DFT results

At the DFT-PBEsol level, Rb2AgInCl6 double perovskite (-1% biaxial strain in the (001) plane) shows a theoretical E_gap of 0.68 eV.
At the HSE06@PBE level, rhombohedral RbBiF6 (rubidium hexafluorobismuthate) (R-3) shows a theoretical E_gap of 5.43 eV.
According to DFT-HSE06, orthorhombic BaHfTi2O7 (Imma) (at 16 GPa) has a theoretical E_gap of 4.24 eV.
At the HSE06@PBE level, an ultrathin sheet of In2SeS (+1% biaxial strain in its plane) shows a theoretical E_gap of 2.09 eV.